Calculated properties

1. ZnTeO$_4$ [Pnc2]: DFT (r2SCAN) E$_{form}$ -1.23 eV per atom
2. Hf$_2$TiIrAu$_2$Al$_3$ [Amm2]: DFT (r2SCAN) mean Bader charge on hafnium atoms 1.74 e, mean Bader charge on titanium atoms 1.50 e, mean Bader charge on iridium atoms -4.27 e, mean Bader charge on gold atoms -2.98 e, mean Bader charge on aluminum atoms 1.75 e
3. Tm$_2$MoSbO$_8$ [Cmmm]: r²SCAN+U effective mass of electrons 4.60 mₑ
4. Hf$_3$Pd$_4$In$_2$ [P$\bar{3}$m1]: DFT (r2SCAN) electronic density of states at the Fermi level N(E$_F$) 0.41 per eV per atom
5. Tl$_5$NpO$_6$ [C2/m]: DFT (r2SCAN) volume 19.6 A^3/atom
6. Sc5ZrSb6 [C2/m]: r²SCAN+rVV10 ε″ (interband, 3 eV) 14, ε″ (interband, 5 eV) 7.5
7. Mg$_3$Au$_2$ [P$\bar{3}$m1]: DFT (r2SCAN) CIELAB lightness L* 86, a* value -6, CIELAB b* (+ yellow, − blue) 1, colour coordinate C* (CIELAB) 6
8. Ra$_2$AcNbO$_6$ [C2/m]: DFT (r2SCAN) effective mass of electrons 0.79 mₑ
9. Sm2Te3 [Pnma]: r²SCAN+rVV10 bulk modulus B$_0$ 57 GPa
10. CaY$_2$In$_3$ [P4/mmm]: DFT (r2SCAN) volume 27.0 A^3/atom
11. HfFeRuGe [F$\bar{4}$3m]: r²SCAN shifted to the HSE06 gap refractive index in the long-wavelength limit 4.53, high-frequency dielectric constant ε$_∞$ 20.5, refractive index at a wavelength of 589 nm 5.77, direct absorption edge (α = 1 μm⁻¹) 1.30 eV, calculated absorption onset relative to the band gap 0.03 eV, direct absorption edge (α = 10 μm⁻¹) 1.94 eV
12. Cs$_3$PuO$_4$(OH)$_2$·H$_2$O [P2$_1$/c]: DFT (r2SCAN) splitting between the top valence band and the next same-spin band 0.00 eV, splitting between the highest spin-up and highest spin-down valence states 0.03 eV